Within PBE, the lanthanum yttrium aluminum oxide LaYAl2O6 (R32, rhombohedral) (under biaxial strain of -1.2% in the (0001) plane) is found to have a lattice strain Δd/d0 of the (0001) planes of 0.585 %.

ordered Sc0.75In0.25N (R-3m, rhombohedral) (under biaxial strain of -3% in the (0001) plane) was studied in PBEsol, where its lattice strain Δd/d0 of the (0001) planes equals 1.562 %.

Within PBE+D3(BJ), 4H-gallium selenide (under biaxial strain of +2.4% in the (0001) plane) is found to have a lattice strain Δd/d0 of the (0001) planes of -1.413 %.

ordered Ba0.5Sr0.5TiO3 (R3m, rhombohedral) (under biaxial strain of +2% in the (0001) plane) was studied in PBEsol, where its lattice strain Δd/d0 of the (0001) planes equals -0.726 %.

ordered Ge0.25Si0.75O2 (P3, trigonal) (under biaxial strain of +2.4% in the (0001) plane) was studied in PBEsol, where its lattice strain Δd/d0 of the (0001) planes equals -0.552 %.

hexagonal zinc telluride (P63mc, hexagonal) (under biaxial strain of +1.5% in the (0001) plane) was studied in PBEsol, where its lattice strain Δd/d0 of the (0001) planes equals -0.804 %.

Within PBEsol, ordered Hg0.5Zn0.5S0.5Se0.5 (P3m1, trigonal) (under biaxial strain of +0.8% in the (0001) plane) is found to have a lattice strain Δd/d0 of the (0001) planes of -0.592 %.

delta-tungsten mononitride (P-6m2, hexagonal) (under biaxial strain of +3% in the (0001) plane) was studied in PBE, where its lattice strain Δd/d0 of the (0001) planes equals -2.293 %.

Within PBE, FeNiSi2O6 (R-3, rhombohedral) (under biaxial strain of +2% in the (0001) plane) is found to have a lattice strain Δd/d0 of the (0001) planes of -1.791 %.

Within PBE+D3(BJ), InGaTe2 (P-6m2) (+1.6% biaxial strain in the (0001) plane) is found to have a lattice strain Δd/d0 of the (0001) planes of -0.928 %.

Within PBE, HfSiC2 (P63mc, hexagonal) (under biaxial strain of +1% in the (0001) plane) is found to have a lattice strain Δd/d0 of the (0001) planes of -0.519 %.

Within PBE, the Au-Cu-Ga compound AuCu9Ga2 (P3m1, trigonal) (under biaxial strain of -0.8% in the (0001) plane) is found to have a lattice strain Δd/d0 of the (0001) planes of 0.813 %.